strained cells' stresses (r²SCAN) predicts that Ca6CBi2 (space group Fm-3m) (temperature: 900, bands: hse06, carriers: electrons, doping: 19) has a P-wave modulus (AMSET input) of 76 GPa.
DFT-HSE06 gives tetragonal beryllium sulfide (BeS) (space group P42/mnm) a calculated electronic band gap of 4.26 eV. Experimentally, BeS (F-43m) has a band gap of 5.5 eV.